SiGe7 in P-4m2 | HSE06 | lowest Γ-point phonon frequency excluding acoustic modes (imaginary reported as negative) 75.32 cm-1
Ta₄WRu in #123 | OFR2 | computed band-gap energy 0.00 eV